DFT results

Formula & Symmetry & Case & Functional & Remark & Result \\
\hline
La on Ta's site in amorphous Ta2N & - & mean over sites & RPBE on r2SCAN geometries & not checked against measurements; a learned potential made the glass & ΔE$_{sub}$, reference: bulk La, bulk Ta 1.44 eV \\
cubic SiC & F$\bar{4}$3m & boron at a substitutional carbon site at the extrinsic stacking fault on the (111) plane, q = -1 & PBEsol on r2SCAN geometries & not checked against measurements & dopant segregation energy at the site closest to the fault plane, taken from the side of the polar fault with the lower dopant energy, negative values meaning segregation is favored 0.080 eV; dopant segregation energy at the most favorable site near the fault, taken from the side of the polar fault with the lower dopant energy, negative values meaning segregation is favored -0.037 eV \\
CH3F adsorbed on Si-terminated hexagonal MoSi2(10-11) & - & - & detailed balance with unit sticking on r2SCAN+rVV10//rev-vdW-DF2 & the same calculation in rev-vdW-DF2 missed its lab check on binding energies & log10 of the rate constant for desorption in s⁻¹ at 200 °C 11.8; log10 of the rate constant for desorption in s⁻¹ at 300 °C 12.1; log10 of the rate constant for desorption in s⁻¹ at 400 °C 12.2 \\
gas-phase reaction GeCl(NH2)3 → Ge(NH2)3 + Cl & - & - & a collision-limit estimate on ωB97M(2)//PBE0-D3(BJ) & not checked against measurements & upper bound on log10(k∞/s⁻¹) at 200 °C -29.2; upper bound on log10(k∞/s⁻¹) at 300 °C -21.2; upper bound on log10(k∞/s⁻¹) at 400 °C -15.5 \\
clean (0001) facet of Ru & - & reaction Ru(tmm)(CO)3 → Ru(tmm)(CO)2* + CO* (Ru(tmm)(CO)3 = tricarbonyl(trimethylenemethane)ruthenium) at a full inhibitor layer of thiophene (bound by thiophene → C4H4S*; 2.5 per nm²), cell footprint 1.57 nm², gas pressure set to 10 Pa & transition-state theory on rev-vdW-DF2//r2SCAN+rVV10 & not checked against measurements; an unconfirmed saddle; with estimated vibrations & Arrhenius activation energy at 250 °C, relative to the adsorbed state 0.62 eV; log10[k(250 °C)/s⁻¹] for the adsorbed precursor state reacting 6.4; log k$_b$ (base 10, backward reaction, s⁻¹) at 250 °C -0.6; log10(r$_{fwd}$ / s⁻¹) per site at 250 °C, reverse reaction neglected -1.3 \\
gas-phase silylation Ru(C2H5)Cp(CO)2 + Si2H6 → Ru(SiH3)Cp(CO)2 + SiH3CH2CH3 & - & - & r2SCAN-D4//ωB97X-D3(BJ) & not checked against measurements; part of the path wasn't followed, so the barrier may be higher & Δ‡H at 298 K (singlet PES, referenced to separated reactants) 172.6 kJ mol⁻¹ \\
TS1 for cleavage of the Si–N bond of Si(NH$_2$)$_2$F–NHSiH$_3$ (silicon nitride cluster model) by aqueous HF & - & 6 further explicit waters, etchant at 1 mol/L, associative path; at this point: Si-F forms & ωB97M-V/SMD//B3LYP-D4 & - & Si-N WBO (bond to leaving group) 0.82; IAO atomic charge at the Si centre 1.89 e; IAO charge q(N) of the leaving atom -1.19 e; Si-F Wiberg bond order (forming bond) 0.06 \\
polar orthorhombic ZrO$_2$ whose cation sites are 3.12% Al and 3.12% Gd, with 1.56% of the O sites vacant to compensate & - & cell and ions relaxed to zero stress, single Zr$_{30}$AlGdO$_{63}$ SQS cell, single-domain state, 1 along the long axis, 3 along P measured from the fluorite phase & HSE & not checked against measurements & piezoelectric constant e$_{33}$ -1.43 C/m²; piezoelectric constant e$_{31}$ -2.01 C/m²; piezoelectric constant e$_{32}$ -1.66 C/m²; piezoelectric constant e$_{15}$ -0.28 C/m²; piezoelectric constant e$_{24}$ 0.73 C/m² \\
amorphous oxide of In and Zn in the atomic ratio 1:2 & - & O atom (neighbours Zn at 2.02 Å (which has 4 O), In at 2.09 Å (6 O), In at 2.11 Å (4 O), Zn at 2.15 Å (5 O); 2.71 Å from the defect) at an O vacancy (charge +1; the missing O was bonded to 4 In; nearest metals In at 1.9 Å, In at 2.1 Å, In at 2.5 Å, Zn at 2.9 Å and In at 2.9 Å) & LAK on r2SCAN geometries & not checked against measurements; a learned potential made the glass; it may ionize in a larger cell; this form is never the stable one in HSE06 & isotropic ¹⁷O hyperfine constant a$_{iso}$ -60.8 MHz; smallest-magnitude principal component of the oxygen-17 hyperfine interaction -50.7 MHz; intermediate-magnitude principal value of the ¹⁷O hyperfine tensor -51.0 MHz; ¹⁷O HFC tensor principal value of greatest magnitude -80.7 MHz \\
alpha-Al$_2$O$_3$ & - & Ga$_{\mathrm{i}}$, in the most stable geometry along its diffusion pathway & r²SCAN & a rival form or path lies close; not checked against measurements & relaxation volume in charge state +3 with the Fermi level at the valence band maximum 16.1 Å³; relaxation volume in charge state +3 with the Fermi level at the conduction band minimum 40.0 Å³ \\
free-standing ZrO$_2$ slab (parent phase: tetragonal P42/nmc, orientation: (110), cation layers: 6) & - & top and bottom surfaces each with 1 NH$_3$ added per 26 Å², Miller indices of the 3.6 × 3.6 × 5.2 Å cell & HSE06 on r2SCAN+rVV10 geometries & this method missed its lab check; it may have no barrier to the lower form; sensitive to the arrangement of H; only metastable; the k-mesh can miss a band edge & ionisation potential from the bulk valence band maximum at the higher-vacuum-level face 7.44 eV; ionisation energy I from bulk E$_v$ at the face with lower E$_{vac}$ 7.38 eV \\
hexagonal Co & P6$_3$/mmc & freestanding 1.78 nm thick membrane with (0001) surface orientation, made, 9-layer slab at 300 K, current in the [1$\bar{1}$00] direction & r2SCAN on rescaled PBEsol geometries & not checked against measurements & ballistic-limit G/W 24.6 G₀/nm; conductance per unit cross-section in the ballistic limit 1.06 ×10¹⁵ S/m²; ratio of ballistic conductance per cross-sectional area to that of the bulk 1.03; conductivity ratio σ/σ$_{bulk}$ assuming equal, constant relaxation times 1.07; ratio of majority-spin to total ballistic conductance 49 % \\